Within r2SCAN, Nb3P6TeO24 (space group R3) is found to have a calculated least direct gap of 0.22 eV and a calculated band gap with spin-orbit coupling of 0.21 eV.

TiMo$_{3}$Fe$_{8}$ (space group P3m1, No. 156) was studied in r2SCAN, where its resistivity times mean free path along worst axis equals 19.7 ×10⁻¹⁶ Ω m² and its spin polarisation of current equals -38 %.

Within r²SCAN+rVV10, rhombohedral AuPd4Te8 (space group R-3m) is found to have an interband ε2 (0.5 eV) of 53, an interband ε2 (0.75 eV) of 46, an interband ε2 (1 eV) of 38, an interband ε2 (1.25 eV) of 38, an interband ε2 (1.5 eV) of 27 and an interband ε2 (2 eV) of 15.

HfTi$_{4}$Nb (space group P2$_{1}$/m, No. 11) was studied in r2SCAN, where its sizes of spin moments (with spin-orbit coupling, Ti) equals 0.85 μB and its sizes of spin moments (with spin-orbit coupling, Nb) equals 0.25 μB.

Zr$_{2}$TiAu (space group Ama2, No. 40) was studied in r2SCAN, where its log moment slope with log volume equals 3.59 and its hydrostatic bulk modulus equals 126 GPa.

Sc$_{5}$Hf$_{3}$N$_{8}$ (space group R$\bar{3}$m, No. 166) was studied in r2SCAN, where its width of hyperbolic range equals 0.00 eV and its mean interband ε2 from 800 to 2500 nm equals 0.85.

Within r2SCAN, Pt$_{3}$Al$_{2}$ (space group P$\bar{3}$m1, No. 164) is found to have a unscreened plasma energy of free electrons of 6.35 eV, a least unscreened plasma energy over polarisations of 6.19 eV, a lowest plasmon of 21.00 eV, a plasmonic quality −ε1/ε2 at 633 nm of 0.46, a sunlight absorbed by an opaque piece of 32 % and a daylight through a 10 nm film of 27 %.

Na$_{2}$Ni$_{5}$O$_{10}$ (space group P$\bar{1}$, No. 2) was studied in r²SCAN+U, where its volume equals 11.2 Å³ per atom.

CrTa$_{4}$Se$_{4}$ (space group Pbam, No. 55) was studied in r²SCAN+rVV10, where its nearest neighbours (Cr–Cr) equals 2.34 Å, its nearest neighbours (Cr–Ta) equals 2.62 Å and its nearest neighbours (Ta–Se) equals 2.64 Å.

K$_{2}$Ag$_{2}$ThTe$_{4}$ (space group C2/m, No. 12) was studied in r²SCAN+rVV10, where its elastic constant (C11) equals 57.2 GPa, its elastic constant (C12) equals 14.6 GPa, its elastic constant (C13) equals 18.1 GPa, its elastic constant (C22) equals 63.7 GPa, its elastic constant (C23) equals 18.3 GPa and its elastic constant (C33) equals 43.0 GPa.

Mg$_{2}$RhZn$_{6}$ (space group P4$_{2}$/mnm, No. 136) was studied in r2SCAN, where its states at the Fermi level equals 0.24 per eV per atom.

FrTlF$_{3}$ (space group Fm$\bar{3}$m, No. 225) was studied in r²SCAN + spin-orbit coupling, where its valence spin splitting equals 0.00 meV, its valence spin splitting coefficient α equals 0.00 eV Å, its conduction spin splitting equals 0.00 meV and its conduction spin splitting coefficient α equals 0.00 eV Å.

La$_{5}$Sn$_{13}$ (space group Immm, No. 71) was studied in r2SCAN, where its mean Bader charge (La) equals 1.36 e and its mean Bader charge (Sn) equals -0.52 e.

Within r2SCAN, Ti$_{2}$CuBi$_{3}$ (space group P$\bar{4}$m2, No. 115) is found to have a mean interband ε2 from 800 to 2500 nm of 29.

Within r2SCAN, Mg5InAl (space group P4/mmm) is found to have a volume of 23.2 Å³ per atom.

FeCoNi$_{2}$ (space group Cmmm, No. 65) was studied in r2SCAN, where its states at the Fermi level per eV per atom of its element (Fe 3d) equals 0.40, its states at the Fermi level per eV per atom of its element (Co 3d) equals 0.93 and its states at the Fermi level per eV per atom of its element (Ni 3d) equals 0.44.

Within r²SCAN+rVV10, La$_{3}$AsS$_{2}$ (space group Immm, No. 71) is found to have a field gradient Vzz (As) of -0.90 ×10²¹ V/m², a field gradient's asymmetry (As) of 0.31, a quadrupole coupling size (As) of 6.76 MHz, a highest NQR line (As) of 3.43 MHz, a field gradient Vzz (S) of -0.25 ×10²¹ V/m² and a field gradient's asymmetry (S) of 0.19.

RaPdCl$_{5}$ (space group Immm, No. 71) was studied in HSE06, where its calculated least direct gap equals 1.59 eV.

Within r2SCAN, YFeC2 (space group Cc) is found to have a mean Bader basin volume (Y) of 13.7 Å³, a mean Bader basin volume (Fe) of 12.8 Å³ and a mean Bader basin volume (C) of 11.4 Å³.

HfCrGa2 (space group Pnma) was studied in r2SCAN, where its states at the Fermi level equals 0.45 per eV per atom.

Cu$_{3}$Ti$_{3}$S$_{8}$ (space group R$\bar{3}$m, No. 166) was studied in r2SCAN, where its volume equals 17.7 Å³ per atom.

Rb$_{8}$Ga$_{5}$H$_{15}$ (space group Fd$\bar{3}$, No. 203) was studied in r2SCAN, where its nearest neighbours (Ga–H) equals 1.63 Å, its nearest neighbours (Ga–Ga) equals 2.46 Å and its nearest neighbours (Rb–H) equals 2.85 Å.

Within r2SCAN, Y$_{2}$MgPd$_{3}$Ge$_{4}$ (space group P$\bar{4}$m2, No. 115) is found to have an absorption of a small sphere in water (400 to 700 nm) of 19 μm²/μm³ and an absorption of a small sphere in water (700 to 1350 nm) of 7.2 μm²/μm³.

Ba$_{6}$Y$_{2}$Co$_{4}$O$_{15}$ (space group P2/c, No. 13) was studied in r²SCAN+U, where its shear modulus equals 44.7 GPa, its Young's modulus equals 115 GPa, its Poisson ratio equals 0.29, its density equals 5.62 g/cm³, its hydrostatic bulk modulus equals 91.7 GPa and its universal anisotropy index equals 0.08.